TiCoPtGa (R3m), silicon on the gallium site, 1 out of 8; PBEsol; DOS within ~0.4 eV of EF: 0.605 states/eV per atom; spin polarization around the Fermi energy: -0.71 %; total spin moment ms of the cell: 0.155 μ_B; largest on-site spin moment: 1.256 μ_B
Ca2Au2Zn, (100) surface slab, roughly 11 angstroms thick, using the ordered phase's crystallographic axes; PBEsol; unit-cell parameter a: 4.222 Å; lattice parameter b: 7.315 Å; average nearest-neighbour interatomic distance: 2.775 Å; thickness between the outermost atoms: 10.04 Å
ordered Sr0.5Ca0.5UO4 (P2/m), nitrogen on the oxygen site (site 2 of 4), 1 out of 16; HSE06; calculated energy gap between occupied and unoccupied states: 1.740 eV; total spin moment ms of the cell: 1 μ_B; largest on-site spin moment: 0.709 μ_B
ordered Mg0.25Cd0.625Hg0.125S (Fmm2); r2SCAN; cell volume per atom: 24.8 Å³ per atom